Calculations on BaRh₂GeAs (I4mm, No. 107) with rev-vdW-DF2 yield a heat of formation of -0.7 eV atom⁻¹.
With r2SCAN+D3(BJ), we obtain for ordered In₁.₅Al₀.₅O₃ (R3̄, No. 148) a heat of formation of -2.2 eV atom⁻¹.
Calculations on RbCuS (P6₃/mmc, No. 194) with vdW-DF-cx yield a heat of formation of -0.8 eV atom⁻¹.
Calculations on SrAg₂S₂ (P3̄m1, No. 164) with vdW-DF3-opt1 yield a heat of formation of -1.0 eV atom⁻¹.